Au on Nb's site in amorphous NbN, mean over sites by RPBE on r2SCAN geometries (remark: not checked against measurements; a learned potential made the glass; some hops differ from the host atom's; only 1 site gave a value; sites were chosen for an easy hop of the host's atom) => vacancy binding energy, Eb, with a neighbouring Nb vacancy (positive if attractive) -0.01 eV, vacancy-assisted diffusion activation energy measured from the Nb self-diffusion value (difference of migration barriers, less the binding to the vacancy) -2.03 eV